crystal, theory, zero-point shift of the gap at a fixed lattice [meV], shift of the gap at 300 K at a fixed lattice [meV]
4H-SiC, PBEsol's harmonic phonons, -183, -214